Crystal & Symmetry & Case & Method & Remark & Result \\
\hline
m-ZrO$_2$ & - & Ca$_\text{Zr}$–H$_\text{i}$, q = 0, S = 1/2, approximately C1 symmetry & HSE06 hybrid DFT & this charge is never the stable one & total spin-up minus spin-down population of the Ca atoms 0.01 electrons; total spin-up minus spin-down population of the H atoms 0.00 electrons; total spin-up minus spin-down population of the O atoms 1.03 electrons; total spin-up minus spin-down population of the Zr atoms -0.04 electrons \\
β-Ga2O3 & C2/m & Ca on Ga's site next to Fe on Ga's site, charge -1, spin 5/2, on the Ga site with 6 O at a mean 2.00 Å and the Ga site with 6 O at a mean 2.00 Å, about C1 symmetry & HSE06 hybrid DFT & - & total spin-up minus spin-down population of the Ca atoms 0.00 electrons; total spin-up minus spin-down population of the Fe atoms 4.29 electrons; total spin-up minus spin-down population of the Ga atoms 0.04 electrons; total spin-up minus spin-down population of the O atoms 0.67 electrons \\